We ran GGA-PBEsol on orthorhombic CoV5 (Cmmm) and found that its density of states within about 0.2 eV of the Fermi level is 0.946 states/eV per atom. We ran r²SCAN on rhombohedral AuIrF6 (R-3) and found that its volume is 13.8 Å³/atom. When LiLuNiGe (F-43m) is calculated with PET-OMat-S (machine-learned potential), the bulk modulus is 93 GPa. We ran GGA-PBEsol on Ti2NbVO8 (P2/m) (+1.5% biaxial strain in the (001) plane) and found that its computed band gap is 0.00 eV. When hexagonal AgNiSr2 (P6_3/mmc) is calculated with r²SCAN, the density is 4.309 g/cm³, the mean distance to the nearest neighbour is 2.887 Å, the lattice constant a is 4.408 Å and the mean distance from the Ag site to its 3 nearest neighbours is 2.545 Å. When monoclinic NpNaKCl6 (Cm) is calculated with MACE-MPA-0 (machine-learned potential) (remark: without LO-TO splitting), the highest zone-center phonon is 274 cm-1. We ran r2SCAN+D3(BJ) on monoclinic ZrSnS2Se2 (C2/m) and found that its formation energy is -1.03 eV/atom. We ran N12 on tetragonal Pb4Sb2S (I4/mmm) and found that its volume is 33.0 Å³/atom. We ran r2SCANh on InGaAl3Sb5 (Cm) (-0.8% biaxial strain in the (001) plane) and found that its computed band gap is 1.50 eV. We ran r²SCAN on monoclinic In3Au3Ni4 (P2/m) and found that its bulk modulus is 129 GPa. We ran GGA-PBEsol on rhombohedral Mn2Ag2NiO6 (R3) (at a pressure of 4 GPa) and found that its volume is 10.8 Å³/atom. We ran PET-OMat-S (machine-learned potential) on monoclinic Co4NiV3Si4 (Pm) and found that its shear modulus (Hill average) is 79.67 GPa, its Young's modulus (Hill average) is 210.3 GPa, its Poisson's ratio (Hill average) is 0.320, its longitudinal speed of sound in a polycrystal is 6.805 km/s, its transverse speed of sound in a polycrystal is 3.500 km/s and its elastic Debye temperature is 511.0 K. We ran DFT-LDA on alpha-soda ash ((0001)-plane biaxial strain: -1.5%, cell clamped out of plane) and found that its computed smallest direct gap is 3.280 eV. When tetragonal Al5CoIr4 (P4/mmm) is calculated with r²SCAN, the density of states within about 0.2 eV of the Fermi level is 0.182 states/eV per atom, the spin polarisation near the Fermi level is 39.97 % and the largest spin moment on one atom is 0.793 μB. When Fe5Co3Ni6 (Cm) is calculated with EAM (force field), the volume is 11.2 Å³/atom. When triclinic C12H36Cl12O6S6Tc3 (P-1) is calculated with HSE (remark: doubtful), the hole mass (harmonic mean over directions) is 4.860 m_e. When W5Al (C2/m) is calculated with HSE, the formation energy is 0.04 eV/atom. We ran GGA-PBEsol on D019 Fe3Ge (P6_3/mmc) and found that its density is 8.685 g/cm³, its mean distance to the nearest neighbour is 2.480 Å, its lattice constant a is 5.058 Å, its lattice constant c is 4.145 Å and its mean distance from the Ge site to its 12 nearest neighbours is 2.543 Å. When it is measured, a = 5.19, c = 4.22 Å (hexagonal D0_19 (ε)). We ran AM05 on tetragonal SnLa3N2 (I4/mmm) and found that its density of states within about 0.2 eV of the Fermi level is 0.560 states/eV per atom. When Eu3ScPt4 (P4/mmm) is calculated with SevenNet-0 (machine-learned potential), the elastic constant C44 is 19.90 GPa, the Poisson's ratio (Hill average) is 0.406, the longitudinal speed of sound in a polycrystal is 2.913 km/s, the transverse speed of sound in a polycrystal is 1.158 km/s and the elastic Debye temperature is 139.1 K. We ran GGA-PBEsol on tetragonal Al5Mn2Cr (I4/mmm) and found that its formation energy is -0.16 eV/atom. We ran HSE on monoclinic NbZr5C5 (C2/m) (+1.5% uniaxial deformation along [001], cell otherwise fixed) and found that its computed band gap is 0.00 eV. We ran HSE06+D3 on triclinic C14H12Cl6Si2 (P-1) (remark: doubtful) and found that its hole mass (harmonic mean over directions) is 4.907 m_e. We ran GGA-PBEsol on orthorhombic PtCr (Pmma) (-3% isotropic strain within the (001) plane) and found that its volume is 12.7 Å³/atom.